Computed values

crystal & symmetry & system & method & remark & result \\
\hline
Al$_3$Ru$_2$ & I4/mmm & vacancy-mediated Pd diffusion, starting from Pd on Al's site and a vacancy of Al, whose lowest pair has Pd moved to Ru's site & RPBE on r²SCAN geometries & not checked against measurements; an upper bound; activation energies built on it missed their lab check & activation energy for migration within the (001) plane 1.24 eV; upper-bound activation energy for migration in three dimensions 2.74 eV; E$_{saddle}$,max (solute hops) − E$_{min}$ (solute–vacancy pair) 0.42 eV \\
TaB$_2$ & P6/mmm & vacancy-mediated Sb diffusion, on Ta's site, paired with a vacancy of Ta & DFT (r2SCAN) & not checked against measurements; the ideal crystal is unstable in this method; activation energies built on it missed their lab check & activation energy for migration within the (001) plane 5.45 eV; upper-bound activation energy for migration in three dimensions 7.62 eV; E$_{saddle}$,max (solute hops) − E$_{min}$ (solute–vacancy pair) 1.82 eV \\
diffusion of the pair of substitutional S and a vacancy on Si sites in bulk C54 TiSi2 & - & - & DFT (PBEsol) & the same calculation in r2SCAN missed its lab check & activation barrier for migration 0.98 eV \\